Calculations on the etch step (*Ge)2(*GeF)GeF + HCl(g) → (*Ge)2GeClF + *GeHF (HCl breaking the Ge-Ge dimer bond) on Ge(100)-(2×1):F with one F per dimer atom (1.28 nm² cell) with r2SCAN+rVV10 yield a ZPE correction to E_a (adsorbed state → TS) of -0.05 eV, a transition-state ZPVE relative to that of the separated reactants of 0.00 eV, a ΔZPE for reactant adsorption of 0.05 eV and a zero-point energy correction to the reaction energy relative to the separated reactants of 0.06 eV.

Calculations on the reaction SnH4(g) + H* → SnH3* + H2(g) (exchange with a surface group; the molecule's Sn atom gives one of its own H atoms to the leaving group, and takes the surface's) at a surface Si atom at a step's edge on H-covered Si(001)-2×1 with unrebonded SB steps (4.73 nm² cell) with r2SCAN+rVV10 yield a zero-point vibrational energy (ZPVE) correction to the barrier height, measured from the adsorbed state of -0.10 eV, a change in the transition-state energy on including ZPE, versus separated reactants of -0.07 eV, a zero-point correction to E_ads before reaction of 0.03 eV and a difference in zero-point energy between the separated products and the separated reactants (products minus reactants) of -0.07 eV.

With r2SCAN+rVV10, we obtain for the ligand transfer F* + Ga(NMe2)3 → NMe2* + GaF(NMe2)2, which hands NMe2 to a top Si atom (originally bonded to 3 N and 1 F) on F/NH-terminated β-Si3N4(0001) (6.0 F/nm², 6.0 NH/nm²) (1.50 nm² cell) a ΔZPE of activation from the adsorbed state of 0.06 eV, a difference in zero-point vibrational energy between the transition state and the separated reactants of 0.06 eV, a ΔZPE of adsorption before reaction of 0 eV and a reaction ZPE change, ΔZPE_rxn (separated products minus separated reactants) of 0.03 eV.

With r2SCAN+rVV10, we obtain for the etch step (*O)SiF3 + HCl(g) → *OH + SiClF3(g) (HCl breaking the last Si-O back bond; once the site has reacted with 2 HF) on a-SiO2 slab carrying 1.4 free OH per nm² of surface (at the Si that starts bonded to F at 1.56, F at 1.57, F at 1.58 and O at 1.59 Å, whose 1.59 Å bond breaks, 1.45 nm² cell) (remark: one patch of a glass that a learned potential made; one site of one small amorphous model; the surface is metastable, as it has a lower form) a ZPE correction to E_a (adsorbed state → TS) of -0.04 eV, a transition-state ZPVE relative to that of the separated reactants of 0.00 eV, a ΔZPE for reactant adsorption of 0.04 eV and a zero-point correction ΔE_ZPE to the energy of reaction from isolated reactants to isolated products of 0.10 eV.

With r2SCAN+rVV10, we obtain for the reaction AsH3(g) → AsH2* + H* (dissociative adsorption) at two atoms of one trimer (bare As and bare As) on clean InAs(111)B-(2×2) surface (1.92 nm² cell) a zero-point vibrational energy (ZPVE) correction to the barrier height, measured from the adsorbed state of -0.07 eV, a change in the transition-state energy on including ZPE, versus separated reactants of -0.04 eV and a zero-point correction to E_ads before reaction of 0.04 eV.

Calculations on the reaction CH3* + H* → CH4(g) (recombinative desorption) at two bonded surface atoms (Ga-CH3 and N-H) on otherwise clean GaN(10-10), with one Si atom in the nearest like top site that isn't bonded to the site (1.32 nm² cell) with r2SCAN+rVV10 yield a ΔE_ZPE of activation of -0.15 eV and a zero-point energy correction to the reaction energy to the separated products of -0.08 eV.

With r2SCAN+rVV10, we obtain for the reaction H2S → SH* + H* (dissociative adsorption) on m-WO3(001) (clean) (1.08 nm² cell) a zero-point vibrational energy (ZPVE) correction to the barrier height, measured from the adsorbed state of -0.04 eV, a change in the transition-state energy on including ZPE, versus separated reactants of 0.05 eV, a zero-point correction to E_ads before reaction of 0.09 eV and a ZPE correction to the reaction energy, separated reactants → product of 0.12 eV.

Calculations on the reaction AlMe3 → AlMe2* + Me* (dissociative adsorption) on bare GaAs(110) surface (1.35 nm² cell) with r2SCAN+rVV10 yield a zero-point vibrational energy (ZPVE) correction to the barrier height, measured from the adsorbed state of -0.01 eV, a change in the transition-state energy on including ZPE, versus separated reactants of 0.06 eV, a zero-point correction to E_ads before reaction of 0.08 eV and a ZPE correction to the reaction energy, separated reactants → product of 0.07 eV.